Calculated properties

| Compound | Space group | System | lab value | Method | Result |
|---|---|---|---|---|---|
| CaYNiTaO6 | Pc, No. 7 | - | - | r2SCAN+U | magnetic moment 0.00 μB per atom |
| Zn2NiFe3O8 | C2/m, No. 12 | - | - | r2SCAN+U | magnetic moment 0.00 μB per atom |
| DyBO3 | R-3c | - | DyBO3 (L-DyBO3 (vaterite-type, L-YBO3 structure)): density = 6.68 g/cm³ | DFT-r2SCAN | density 6.20 g/cm³; energy above competing phases 44 meV/atom |
| Sr2CaWO6 | P21/c | - | - | r2SCAN+U, scaled to measurement | energy of Mn²⁺'s emission from r2SCAN+U 1.79 eV |
| PbTiO4 | P2_1/c, No. 14 | - | - | G0W0@r2SCAN | calculated band gap by G0W0 2.23 eV |
| Ti2Mo2N5 | C2/m, No. 12 | spin-restricted | - | DFT-r2SCAN | formation energy -1.12 eV per atom |
| Sc4V6C9 | Pm, No. 6 | spin-restricted | - | DFT-r2SCAN | density 4.90 g/cm³; cohesive energy 6.50 eV/atom; states at Fermi level 0.285 per eV per atom |
| La3P2N | Pnma, No. 62 | - | - | DFT-HSE06 | formation energy -1.58 eV per atom |
| Cs2RbIn2AlSe6 | C2, No. 5 | - | - | r2SCAN+rVV10 | volume 33.2 Å³ per atom |
| Ti5O6 | Cm, No. 8 | - | - | r2SCAN+U | largest atomic moment 1.02 μB; magnetisation 0.00 T |
| GaAsO4 | Cmcm | (112) surface | - | DFT-r2SCAN | ionization energy 8.21 eV |
| CsLa3SnTe3 | P2/m, No. 10 | (001) facet | - | r2SCAN+rVV10 | work function 0.83 eV |
| Co3PtN | Cmcm, No. 63 | - | - | DFT-r2SCAN | volume 11.2 Å³ per atom |
| Nb2WO8 | Pmn2_1, No. 31 | - | - | DFT-r2SCAN | bulk modulus 160 GPa |
| Cs4Rb2MgV2PoO8 | P-3m1, No. 164 | - | - | DFT-r2SCAN | calculated least direct gap 2.00 eV |
| W3MoC4 | Fmm2, No. 42 | - | - | DFT-r2SCAN | magnetic moment 0.00 μB per atom |
| PrSi2 | I4_1/amd, No. 141 | (110) facet | - | DFT-r2SCAN | work function 3.71 eV |
| Li2BaBi4O12 | C2/m | - | - | DFT-HSE06 | calculated band gap 2.67 eV |
| VNi3 | Cmcm, No. 63 | - | - | DFT-r2SCAN | shear modulus 96 GPa; Young's modulus 254 GPa |
| HgCdSeS | I2_12_12_1, No. 24 | - | - | r2SCAN+rVV10 | shear modulus 14 GPa; Young's modulus 39 GPa |
| KZr3N4 | R-3m, No. 166 | - | - | DFT-r2SCAN | surface energy of the lowest termination of the easiest face 0.62 J/m²; work function of the lowest termination of the easiest face 2.49 eV |
| Ga6SnO10F2 | Cm | - | - | G0W0 with spin-orbit coupling | calculated band gap 4.61 eV |
| Gd2BeB2O7 | P-42_1m, No. 113 | - | - | DFT-HSE06 | calculated least direct gap 7.00 eV |
| Sr2HfTe4 | Pbam | - | - | r2SCAN+rVV10 | magnetic moment 0.00 μB per atom |